HfGaAl2 in I4/mmm by DFT-r2SCAN → shear modulus of elasticity 89.6 GPa, E 214 GPa, lateral contraction ratio ν 0.19, volumetric mass density 7.38 g/cm3, hydrostatic bulk modulus 116 GPa, universal anisotropy 0.67
Sc6Si2Se3S in C2/m by DFT-r2SCAN → atomic volume 20.1 Å^3/atom
Na2CeTbSe4 in P2/m by r2SCAN+rVV10 (remark: 4f levels left out) → E_hull 5 meV/atom, volumetric mass density 5.21 g/cm3, net magnetic moment excluding Tb 4f moments 1 μB per formula unit
GeNb4Se8 in P6_3/mmc by DFT-HSE06 → theoretical band gap E_g 0.00 eV
FeRh4ZnGa2 in P4/mmm by DFT-r2SCAN → magnetisation μ_0M 0.50 T, spin polarization at the Fermi level -9 %
C10H16ClNO4 in P2_1/m by r2SCAN+rVV10 → number of electrons in occupied 2p states per C atom 3.0, occupied C 2p band center relative to the valence band maximum -4.07 eV, number of electrons in occupied 1s states per H atom 0.7, occupied H 1s band center relative to the valence band maximum -5.01 eV, number of electrons in occupied 2p states per O atom 4.7, occupied O 2p band center relative to the valence band maximum -3.29 eV
NpSi3 in Pm-3m by DFT-r2SCAN → ΔE_f -0.30 eV atom⁻¹
MgPtZn3 in Cmcm by DFT-r2SCAN → atomic volume 16.2 Å^3/atom
WCoNi in Imm2 by DFT-r2SCAN → N(E_F) with SOC 0.28 per eV per atom, E_coh (SOC) 5.52 eV atom⁻¹
Ag2MnSnS4 in I-42m by DFT-r2SCAN → electron band mass 0.26 m_e
Ba2AgSe3 in Cmcm by r2SCAN+rVV10 → Ag 4d PDOS at E_F (states/eV/Ag atom) 0.39, Ba 5d PDOS at E_F (states/eV/Ba atom) 0.11, Se 4p PDOS at E_F (states/eV/Se atom) 0.99
KGaZrCl6 in P4_2nm by r2SCAN+rVV10 → m_e* (∥ ab) 9.8 m_e, m_e* along c 6.2 m_e